1. copper selenate (C2/c, No. 15), Se-site Nb (NbSe), 1/6 substitution: DFT (r2SCAN) net spin moment of the cell 5 μB, largest spin moment on one atom 0.694 μB